crystal, space group, system, theory, remark, N↑ − N↓ summed over all Cl atoms [electrons], N↑ − N↓ summed over all Si atoms [electrons]
diamond cubic Si, Fd-3m, "Cl on Si's site, charge 0, spin 1/2, about C1 symmetry", DD-PBE0 on HSE06 geometries, may be spin-contaminated, 0.05, 0.95